Simulation summary

compound  symmetry  functional  net moment [μB/atom]
CoNiPt$_{4}$  C2/m, monoclinic  DFT-r2SCAN  0.8